Simulation summary

| formula | space group | method | remark | formation energy from the elements [eV per atom] | experiment |
|---|---|---|---|---|---|
| Nb₂Ta₄Mo₃ | P3̄m1, #164 | TM | doubtful: it includes the strain energy of another functional's geometry | -0.09 | - |
| BeO (beryllium monoxide) | I4/m, #87 | GGA-PBEsol | - | -2.73 | BeO (wurtzite, P63mc): formation enthalpy = -609.6 kJ/mol (298 K) |
| Cd3HgSe3Te | P3m1 | PET-MAD-S 1.6 (machine-learned potential) | - | -0.60 | - |
| Ba₂SnO₄ (dibarium stannate) | Pbam, #55 | r²SCAN | - | -2.46 | - |